Calculated properties

## ferroelectric orthorhombic hafnia, missing oxygen atom (v_O), O site surrounded by 4 Hf atoms averaging 2.18 Å away, m_tot(q = -1) = 1 μB, m_tot(q = -2) = 0 μB
DFT-HSE06 results
remark: such energies were too low in their lab check
vertical photoionization energy (electron release from charge -2): 1.35 eV
vertical emission energy if radiative (hole capture at charge -2): 4.73 eV